[hybrid DFT (HSE06)] intermetallic AgAl8 [No. 139], (001) slab, 8.0 Å thick film: work function φ = 4.46 eV
[hybrid DFT (HSE06)] intermetallic Rh2NiIn3 [No. 164], (10-10) slab, 7.8 Å thick film: work function φ = 4.38 eV